| Compound | Space group | Method | Result |
|---|---|---|---|
| Na2OsBr6 | Fm-3m | DFT-r2SCAN | calculated band gap Eg 0.00 eV |
| Ca2AlSb | Amm2 | PET-OMAD-S (machine-learned potential) | incompressibility 40 GPa |